1. ZrRu4Ga3 in P4/mmm: HSE06 volume 14.3 Å³/atom
2. HfO$_{8}$SrV$_{2}$ in #12, under uniaxial strain of +1.5% in the [001] direction: PBEsol energy relative to the unstrained cell 0.864 meV/atom, uniaxial stress, positive in tension 1.208 GPa
3. ordered Cd$_{0.8}$Zn$_{0.2}$S$_{0.8}$Te$_{0.2}$ in #119: r2SCAN formation energy -0.76 eV/atom
4. ordered PbSe$_{0.5}$Te$_{0.5}$ in #187: r2SCAN formation energy -0.47 eV/atom
5. PtTa in #51, under uniaxial strain of +1% in the [001] direction: LDA theoretical band gap 0.00 eV; vs experimental value: unstrained PtTa (phase not stated): band gap = 0 eV (a metal, no gap)
6. Fe$_{3}$Ge$_{2}$Pb in #187, keeping the Fe$_{3}$Sn$_{2}$Pb lattice: MACE-MPA-0 (machine-learned potential) lowest optical phonon at the zone centre (negative if imaginary) 84.44 cm⁻¹
7. K3NaN4I2 in Cm: optB88-vdW volume 26.4 Å³/atom
8. CSiTi$_{2}$ MAX phase: HSE12 (remark: without LO-TO splitting) highest zone-center phonon frequency 665 cm-1
9. In$_{3}$Nb$_{5}$ in #65: r2SCAN (remark: without LO-TO splitting) highest zone-center phonon frequency 239 cm-1
10. ZrTiVSi6 in Cm: N12 density of states within about 0.2 eV of the Fermi level 0.587 states/eV per atom
11. Cl$_{6}$InMgTl in #149: r2SCAN (remark: doubtful) mean electron effective mass 1.02 m_e
12. MnNi$_{2}$Pt in #123: SCAN net magnetic moment 1.37 μB/atom